Calculated properties

At the r²SCAN+rVV10 level, a-Al0.52Nb0.25Ta0.23O1.98 (remark: a learned potential made the glass) shows a ρ of 4.883 g/cc, a Young's modulus E of 106.579 GPa, an average cation CN of 5.127, a bond length averaged over all bonds of 1.894 Å and a formation energy relative to the pure elements of -3.056 eV/atom.